First-principles data

Q: What does r²SCAN+rVV10 give for HBr-adsorbed Si(100) (θ = 6.8 HBr/nm², clean starting surface: p(2×2), buckled dimers) (cell area 1.18 nm²) (remark: a rebuilt layer, which a real surface needn't reach; this method missed its lab check on level shifts)?
A: The highest occupied state of the slab's upper half relative to the vacuum level is -5.95 eV and the vacuum-referenced CBM projected on the upper half of the slab is -4.33 eV.

Task: estimate the HSE06//r²SCAN+rVV10 result for SrTiO₃(001) (tetragonal, SrO-terminated), starting from the bare surface, with 7.4 O per square nanometre exchanged for 2 F apiece (cell area 1.21 nm²) (remark: a rebuilt layer, which a real surface needn't reach).
Answer: highest occupied state of the slab's upper half relative to the vacuum level -7.21 eV and vacuum-referenced CBM projected on the upper half of the slab -3.46 eV

Task: estimate the HSE06//r²SCAN+rVV10 result for Ge(111), with one H on each top Ge atom, after adsorbing 7.2 O per nm² (1.25 nm² cell) (remark: r2SCAN+rVV10 missed its lab check on level shifts).
Answer: highest occupied state of the slab's upper half relative to the vacuum level -5.17 eV and vacuum-referenced CBM projected on the upper half of the slab -4.17 eV

Task: estimate the r²SCAN+rVV10 result for anatase TiO₂(001) after O-to-Br exchange of 3.1 O atoms/nm² (2 Br per O removed), starting from the clean surface (cell area 1.28 nm²) (remark: a rebuilt layer, which a real surface needn't reach; the starting surface has a lower form).
Answer: highest occupied state of the slab's upper half relative to the vacuum level -7.56 eV and vacuum-referenced CBM projected on the upper half of the slab -5.64 eV